Calculated properties

DFT (PBEsol) run on SnGeSeS in Pm, 2 + 2 superlattice finished: volume = 23.2 Å3/atom
DFT-LDA run on zinc-blende SiGe in F4̄3m, 1:1 superlattice finished: volume = 20.8 Å3/atom